hexagonal GaN, N self-interstitial adjacent to Ga-site Fe, spin-polarized, total moment 4 μB at charge state +2 and 3 μB at charge state +1 by DD-r2SCAN (remark: may be a broken-symmetry spin state) → configuration-coordinate difference ΔQ between the q = +2 and q = +1 equilibrium geometries 2.86 amu^½ Å, largest single-atom relaxation between charge states +2 and +1 0.26 Å
amorphous Si2N2O with 1.7 × 10¹⁴ NH2/cm², 3.4 × 10¹⁴ OH/cm² and 3.4 × 10¹⁴ NH/cm², etch step (*N)(*O)2SiF + HF(g) + HF(g) → (*N)(*O)SiF2 + *OH + HF(g) (HF breaking the Si-O back bond, with a second HF as the proton's relay), Si centre, starting bond lengths Si–F 1.59 Å, Si–O 1.62 Å, Si–O 1.62 Å, Si–N 1.70 Å, 1.62 Å bond cleaved, surface area per cell 1.18 nm² by transition-state theory on HSE06-D3(BJ)//r2SCAN+rVV10 (remark: r2SCAN+rVV10 missed its lab check on barriers; its edge-sharing tetrahedra may be unusually reactive; one patch of a glass that a learned potential made; one site of one small amorphous model; the surface is metastable, as it has a lower form) → log10 of the elementary-step rate constant in s⁻¹ from the adsorbed state at T = 25 °C -9.3, log10 of the elementary-step rate constant in s⁻¹ from the adsorbed state at T = 250 °C -0.2, log10 of the elementary-step rate constant in s⁻¹ from the adsorbed state at T = 600 °C 4.7